Computed values

HSE06 predicts that the (001) surface plane of tetragonal AgCuAl2Se4 (I-42m) (outermost layer Cu (out of AgCu), subsurface 2 Se, from the bulk band edges) has an E_vac − E_CBM of 3.69 eV.
r2SCAN predicts that the (110) surface of LaP2 (Cc) (ending in half a plane of P over 2 P, from the bulk band edges) has an E_vac − E_CBM of 4.11 eV.